First-principles data

α-cristobalite SiO2(101) with 4.9 single silanols per nm², band of the rock of CH3 bonded to C (mixed with the C-C stretch of CH3 bonded to C; 2 modes per cell) at the reacting site after the step O-H* + Ru(EtCp)(dmpd) → O-Ru(EtCp)* + Hdmpd (dmpd = 2,4-dimethylpentadienyl), 1.6 nm² cell / DFT (PBEsol) (remark: not checked against measurements; the product may have lower forms) / infrared intensity (per cell, field normal to the surface) 4.5 km/mol